{"compound": "Zn2MoO5", "space_group": "P21/c", "method": "r2SCAN meta-GGA", "magnetic moment [μB/atom]": 0.0}
{"compound": "MgMn2Te3", "space_group": "P4/nmm", "method": "r²SCAN+rVV10", "maximum local magnetic moment [Bohr magnetons]": 4.14, "saturation magnetisation μ_0M_s [T]": 0.00, "energy of the lowest non-ferromagnetic order relative to the ferromagnetic state [meV per magnetic atom]": -404}